Calculated properties

Task: estimate the linear response in PBEsol result for Zr2ZnN (zirconium zinc nitride) (No. 63).
Answer: electron-phonon coupling constant λ 0.67

Q: What does linear response in PBEsol give for intermetallic CaLa5In2 (No. 139)?
A: The electron-phonon coupling constant λ is 1.17.

Task: estimate the linear response in PBEsol result for Zr2Os (I4/mcm).
Answer: electron-phonon coupling constant λ 0.51

Q: What does linear response in PBEsol give for intermetallic RaPdCd (No. 189)?
A: The electron-phonon coupling constant λ is 0.38.

Task: estimate the linear response in PBEsol result for intermetallic SrAuBi (No. 186).
Answer: electron-phonon coupling constant λ 0.06

Task: estimate the linear response in PBEsol result for BaCuSi (barium copper silicide) (No. 187).
Answer: electron-phonon coupling constant λ 0.54

Task: estimate the linear response in PBEsol result for intermetallic ZrBi2 (No. 140).
Answer: electron-phonon coupling constant λ 0.17

Q: What does linear response in PBEsol give for BaPtAs (barium platinum arsenide) (No. 194)?
A: The electron-phonon coupling constant λ is 1.01.

Task: estimate the linear response in PBEsol result for GeAs (I4mm).
Answer: electron-phonon coupling constant λ 0.47

Task: estimate the linear response in PBEsol result for intermetallic Pt7Al (No. 225).
Answer: electron-phonon coupling constant λ 0.46

Task: estimate the linear response in r²SCAN result for CaBe2Ge2-type YIr2Si2.
Answer: electron-phonon coupling constant λ 0.58

Task: estimate the linear response in r²SCAN result for SrSn3As4 (R-3m).
Answer: electron-phonon coupling constant λ 0.36

Q: What does linear response in PBEsol give for Y3GaN (yttrium gallium nitride) (No. 221)?
A: The electron-phonon coupling constant λ is 0.23.

Q: What does linear response in PBEsol give for Na2PtH3 (sodium platinum hydride) (No. 131)?
A: The electron-phonon coupling constant λ is 0.34.

Q: What does linear response in PBEsol give for intermetallic Th2Cu (No. 140)?
A: The electron-phonon coupling constant λ is 0.76.

Task: estimate the linear response in PBEsol result for perovskite SrPdH3.
Answer: electron-phonon coupling constant λ 0.28

Q: What does linear response in PBEsol give for PtB (P-3m1)?
A: The electron-phonon coupling constant λ is 0.10.

Q: What does linear response in PBEsol give for SrCoB (strontium cobalt boride) (No. 129)?
A: The electron-phonon coupling constant λ is 0.08.

Task: estimate the linear response in PBEsol result for cubic CuSe2.
Answer: electron-phonon coupling constant λ 0.67

Q: What does linear response in PBEsol give for PtGaGe (F-43m)?
A: The electron-phonon coupling constant λ is 0.56.

Task: estimate the linear response in PBEsol result for intermetallic Hf2ReAg (No. 123).
Answer: electron-phonon coupling constant λ 0.43

Task: estimate the linear response in r²SCAN result for Tl3Se2 (thallium selenide) (No. 166).
Answer: electron-phonon coupling constant λ 0.82

Q: What does linear response in PBEsol give for PdPt4PbGe (palladium platinum lead germanide) (No. 123)?
A: The electron-phonon coupling constant λ is 0.11.

Task: estimate the linear response in PBEsol result for RhPt4SnP (rhodium platinum tin phosphide) (No. 123).
Answer: electron-phonon coupling constant λ 0.13